We ran r2SCAN ΔSCF on r2SCAN+rVV10 geometries on a surface Zr atom (bonded to 6 O, and to Cl of the adsorbate; 1.3 Å below the adsorbate-free surface's top heavy atom; one of 3 alike) beside reacted SOCl2 (split into ClOS (on O and Zr) and Cl (on Zr)) on bare monoclinic ZrO2(-111) (coverage 0.75 per nm²) (remark: its lab check passed, but had no case like this; its calibration, in a metal, may not carry over; other products may be lower; less sure for a transition metal in a compound) and found that its binding energy Eb of the zirconium 3d5/2 level with respect to the vacuum level of the surface without adsorbates (calibrated to one measured line) is 186.80 eV.